Simulation summary

compound; system; functional; remark; energy (enthalpy) relative to AcBbA BcCaB stacking [meV per unit cell]; vdW gap d_vdW (atomic plane to atomic plane) [Å]
bilayer of α-In2Se3 (fourfold side down) on α-In2Se3 (fourfold side up) in AcBbA AbBcA stacking; out-of-plane pressure of 8 GPa, stacking labeled bottom to top, anions in uppercase; r2SCAN+rVV10; "not checked against measurements; a layer's own planes slip at some shifts, so it may keep its form only by symmetry; the stacking is a saddle in r2SCAN+rVV10 once the layers' own planes may shear"; 617.93; 3.213